crystal	space group	functional	result
Ba6Au5Bi	Immm	DFT (r2SCAN)	mean Bader charge (Ba) 1.24 e; mean Bader charge (Au) -1.21 e; mean Bader charge (Bi) -1.44 e
Sc2PdAu	Fm-3m	DFT (r2SCAN)	mean Bader charge (Sc) 1.63 e; mean Bader charge (Pd) -1.48 e; mean Bader charge (Au) -1.79 e
Zr6Ru5Pt	Immm	DFT (r2SCAN)	mean Bader charge (Zr) 1.57 e; mean Bader charge (Ru) -1.51 e; mean Bader charge (Pt) -1.84 e
AgIrSbO6	P-31c	DFT (r2SCAN)	mean Bader charge (Ag) 0.99 e; mean Bader charge (Ir) 2.16 e; mean Bader charge (Sb) 2.97 e; mean Bader charge (O) -1.02 e